DFT results

Formula & System & Method & Remark & Reverse activation energy relative to the separately adsorbed products [eV] \\
\hline
the reaction C2H2* → CHC* + H* on Mo(110) precovered with 10.7 O per nm² & 1.12 nm² cell & RPBE//rev-vdW-DF2 & the layer rearranges into a lower form than its reference; the layer has a lower arrangement that the search missed; the layer rearranges into a higher form than its reference, and a lower one may exist & 0.96 \\
dissociation step *CHCHCHC → *CHCHC + *CH on O/Ru(0001) with 11.8 O atoms per nm² already on the surface & slab cell with a surface area of 1.02 nm² & rev-vdW-DF2 & this method missed its lab check on clean surfaces' barriers; the layer rearranges into a higher form than its reference, and a lower one may exist & 0.85 \\